Simulation summary

With HSEsol, we obtain for MgCu$_4$P$_2$(001) surface (P4$_2$/mnm) (d$_{slab}$ = 5.6 Å) (remark: doubtful: it includes the strain energy of another functional's geometry) a surface energy σ of 1.10 J/m^2. With WC, we obtain for K$_2$SCl$_6$ (Fm$\bar{3}$m) a heat of formation of -1.07 eV per atom. Calculations on TiTa$_2$NbC$_4$(110) surface (P4mm) (d$_{slab}$ = 6.6 Å) with hybrid DFT (HSE06) yield a theoretical E$_{gap}$ of 0.00 eV. Calculations on NiAlNO (P4/nmm) with hybrid DFT (HSE06) (remark: doubtful: it includes the strain energy of another functional's geometry) yield a heat of formation of -1.18 eV per atom. Calculations on the (100) surface of LaNi2SnP (P4/nmm) (6.4 Å film) with hybrid DFT (HSE06) (remark: doubtful: it includes the strain energy of another functional's geometry) yield a surface energy σ of 1.09 J/m^2. With PET-OMat-S (machine-learned potential), we obtain for CaMgNi2In4 (Amm2) a heat of formation of -0.25 eV per atom. With hybrid DFT (HSE06), we obtain for V$_3$Ag$_2$ (I4/mmm) a theoretical E$_{gap}$ of 0.00 eV. With AM05, we obtain for a $\mathrm{Al_{Sn}}$ center in Ag$_2$MnSnS$_4$ (I$\bar{4}$2m) (1 of 4 replaced) (remark: doubtful: it includes the strain energy of another functional's geometry) a substitution energy of -1.43 eV. With r2SCAN+D3(BJ)+SOC, we obtain for La$_4$YIn$_5$(110) surface (P4/mmm) (d$_{slab}$ = 5.4 Å) a density of states within about 0.2 eV of the Fermi energy of 0.857 states/eV per atom. Calculations on Cs$_2$PbBrI$_3$(100) surface (Immm) (d$_{slab}$ = 8.8 Å) with DFT (PBEsol) yield a surface energy σ of 0.13 J/m^2. With PBEsol+D3(BJ), we obtain for Mg$_2$SnGeN$_4$ (Pc) a theoretical largest E$_g$ near the Fermi energy of 1.873 eV and a theoretical ε(lowest unoccupied) − ε(highest occupied) of 1.873 eV. Calculations on a neutral $\mathrm{V_{Ag}}$ center (site 3 of 3) in Pd$_2$Ag$_5$ (C2/m) (28-atom supercell) with DFT (r2SCAN) yield a mean outward relaxation of the nearest neighbours around the defect of -0.036 Å and a maximum host-atom displacement of 0.074 Å. Calculations on a neutral $\mathrm{V_{Zn}}$ center (site 2 of 6) in CdZn$_3$O$_4$ (Pm) (32-atom supercell) with DFT (PBEsol) (remark: doubtful: the moment doesn't fit the electron count, so bands are partly filled on this k-mesh) yield a total magnetic moment per cell of 1.44 Bohr magnetons and a largest atomic spin magnetic moment of 0.301 Bohr magnetons. Calculations on Pd$_3$AuSn(001) surface (C2/c) (d$_{slab}$ = 4.6 Å) with hybrid DFT (HSE06) yield a theoretical E$_{gap}$ of 0.00 eV. Calculations on Cd$_2$Cu$_3$Ga (P6$_3$/mmc) with DFT (r2SCAN) yield a D$_{calc}$ of 9.055 g/cm3, an average nearest-neighbor distance ⟨d$_{NN}$⟩ of 2.600 Å, a lattice parameter along the a axis of 5.119 Å, a cell length c of 7.840 Å and an avg. distance from Cd to its 16 NNs of 2.970 Å. With HISS, we obtain for Cs$_4$RhO$_4$(010) surface (C2/m) (d$_{slab}$ = 13.2 Å) a magnetic moment per atom of 0.33 μ_B/atom.